Simulation summary

BaSrAgAs [F-43m] by DFT-HSE06 → computed energy band gap 0.41 eV
monoclinic HfGeO4 [C2/m, monoclinic] by DFT-PBEsol (remark: doubtful: two programs disagree under PBEsol) → computed direct band gap 3.744 eV
tetragonal VNi3Pt3Si2 [I-4m2, tetragonal], at 6 GPa by DFT-PBEsol → reflectance (589 nm) 65.81 %, optical constant n at 589 nm 2.952, extinction coefficient k at 589 nm 4.349, optical constant n at 193 nm 1.360, extinction coefficient k at 193 nm 2.044
monoclinic SbAs5S3Se6 [Cm, monoclinic], +1.5% [100] uniaxial strain by rev-vdW-DF2 → atomic volume 23.1 Å³/atom
trigonal Rh3Mn2Ge [P-3m1, trigonal], at 6 GPa by r2SCAN+SOC → magnetic moment per atom 1.51 μ_B/atom
orthorhombic Li3Pt4Mn [Pmmm, orthorhombic] by BEEF-vdW (remark: doubtful: it includes the strain energy of another functional's geometry) → formation enthalpy -0.52 eV atom⁻¹
orthorhombic Ni4WHf2Ge4 [Immm, orthorhombic] by DFT-HSE06 → formation enthalpy -0.43 eV atom⁻¹
tetragonal Al2Rh4FeIn [P4/mmm, tetragonal] by MACE-MPA-0 (machine-learned potential) (remark: not the ground state) → second-order elastic constant C44 99.98 GPa, Poisson's ratio (Voigt–Reuss–Hill average) 0.326, aggregate compressional wave velocity VP 5.652 km s⁻¹, transverse acoustic velocity vT in polycrystalline form 2.870 km s⁻¹, Debye characteristic temperature from elastic data 393.2 K
orthorhombic ScGe2 [Cmcm, orthorhombic], (001)-plane biaxial strain: -2.4% by TM → electronic DOS in a window of about ±0.2 eV centered on the Fermi energy 0.367 states/eV per atom
hexagonal PbFe3Te2 [P6_3/mmc, hexagonal] by optB88-vdW → magnetic moment per atom 1.14 μ_B/atom
orthorhombic VLuPO [Pmma, orthorhombic], (100)-plane biaxial strain: +2% by HSEsol → magnetic moment per atom 0.00 μ_B/atom
tetragonal Be4RbAs3 [P4/mmm, tetragonal] by BEEF-vdW → second-order elastic constant C13 19.31 GPa, second-order elastic constant C33 69.74 GPa, second-order elastic constant C44 25.26 GPa, Poisson's ratio (Voigt–Reuss–Hill average) 0.222, aggregate compressional wave velocity VP 4.717 km s⁻¹, transverse acoustic velocity vT in polycrystalline form 2.821 km s⁻¹
Zn3Sn3Se5Te [C2/m] by DFT-r2SCAN → formation enthalpy -0.35 eV atom⁻¹
K2TiBr4I2 [C2/m], at 3 GPa by DFT-r2SCAN → harmonic average of the effective mass of holes over crystal directions 0.854 m0, median optical transition energy 4.009 eV
orthorhombic ordered CsZn1.5Cd2.5PAs2 [Fmm2, orthorhombic] by r2SCAN-L (remark: doubtful: it includes the strain energy of another functional's geometry) → formation enthalpy -0.31 eV atom⁻¹
orthorhombic CuNiPdSb [Pmmm, orthorhombic] by DFT (LDA) → formation enthalpy -0.14 eV atom⁻¹
monoclinic PbSn3MgSe5 [Cm, monoclinic], +0.5% [001] uniaxial strain by DFT-PBEsol → strain energy Es 0.086 meV atom⁻¹, longitudinal stress in uniaxial tension (+) or compression (−) 0.233 GPa
hexagonal CrTiWC3 [P-6m2, hexagonal], P-6m2 ordered phase, 0% dissimilar pairs by DFT-PBEsol → atomic volume 9.6 Å³/atom
Ba2ZrTiO6 [P4/mmm] by DFT (LDA) → atomic volume 13.3 Å³/atom
tetragonal NiMoNb2Ti2 [P4mm, tetragonal], (110)-plane biaxial strain: -1.5% by HISS → electronic DOS in a window of about ±0.2 eV centered on the Fermi energy 0.716 states/eV per atom
Al6Si5 [R-3c], on the lattice of Al6Ge5 by DFT-HSE06 → computed direct band gap 1.183 eV
monoclinic Ta2TiYO8 [P2, monoclinic] by HSEsol → largest on-site spin moment 0.875 Bohr magnetons
tetragonal ordered Cs0.5Na0.5ZnP [P4mm, tetragonal] by DFT-HSE06 → formation enthalpy -0.44 eV atom⁻¹
monoclinic SnCu3In2Sb3 [Cm, monoclinic], -3% [010] uniaxial strain by vdW-DF-cx (remark: doubtful) → electronic DOS in a window of about ±0.2 eV centered on the Fermi energy 0.441 states/eV per atom
tetragonal MnCdGe [P4/nmm, tetragonal] by MACE-MPA-0 (machine-learned potential) → shear modulus (VRH average) 19.06 GPa, Young's modulus (Voigt–Reuss–Hill average) 51.76 GPa, second-order elastic constant C11 93.69 GPa, second-order elastic constant C12 42.45 GPa, second-order elastic constant C13 41.46 GPa, second-order elastic constant C33 109.9 GPa
orthorhombic ErOF [Cmme, orthorhombic] by PBEsol+U → atomic volume 11.3 Å³/atom
trigonal In2B4P3Sb3 [P3m1, trigonal] by DFT-r2SCAN → atomic volume 19.2 Å³/atom
tetragonal Ta2CN [I4_1/amd, tetragonal] by MACE-MPA-0 (machine-learned potential) → formation enthalpy -0.82 eV atom⁻¹
tetragonal Ni9PdCo2 [P4/mmm, tetragonal] by EAM (force field) → second-order elastic constant C44 107.2 GPa, Poisson's ratio (Voigt–Reuss–Hill average) 0.316, aggregate compressional wave velocity VP 5.434 km s⁻¹, transverse acoustic velocity vT in polycrystalline form 2.816 km s⁻¹, Debye characteristic temperature from elastic data 418.1 K
cubic Ta3ZrC4 [Pm-3m, cubic] by DFT-PBEsol → atomic volume 11.3 Å³/atom
monoclinic CuAg2S2 [P2_1/c, monoclinic] by PET-OMAD-S (machine-learned potential) → atomic volume 17.3 Å³/atom
orthorhombic CdSn2O3 [Pmn2_1, orthorhombic], in the Sn2MgO3 lattice by DFT (LDA) → electron effective mass m* 0.26 m0